amorphous HfO2 with 6.7 OH/nm², (cyclopentadienyl)tris(dimethylamido)zirconium adsorbed on a full inhibitor layer of aniline (bound by aniline + OH* → C6H6N* + H2O; 4.2 per nm²), less one molecule per cell,, 1.19 nm² periodic slab model by rev-vdW-DF2//r²SCAN+rVV10 (remark: not checked against measurements; one patch of a glass that a learned potential made) => energy of molecular adsorption, with negative values meaning bound -0.69 eV
bare TiN(100), bis(acetylacetonato)dioxomolybdenum adsorbed on a full inhibitor layer of aniline (bound by aniline → C6H6N* + ½ H2; 4.5 per nm²), 1.78 nm² cell by rev-vdW-DF2//r²SCAN+rVV10 (remark: not checked against measurements; its electronic state is in doubt) => energy of molecular adsorption, with negative values meaning bound -0.58 eV
(2×1) oxygen-covered W(110) surface (½ ML in threefold sites), bis(ethylcyclopentadienyl)ruthenium adsorbed, 1.13 nm² periodic slab model by r²SCAN+rVV10 (remark: not checked against measurements) => energy of molecular adsorption, with negative values meaning bound -1.05 eV
amorphous SiO2 with 4.1 OH/nm², hydridodimethylaluminium adsorbed on a full inhibitor layer of (dimethylamino)trimethylsilane (bound by SiMe3(NMe2) + H* → SiC3H9* + C2H7N; 2.8 per nm²), less one molecule per cell,, 1.45 nm² periodic slab model by optB88-vdW//r²SCAN+rVV10 (remark: not checked against measurements; one patch of a glass that a learned potential made; the slab has a lower form) => energy of molecular adsorption, with negative values meaning bound -1.00 eV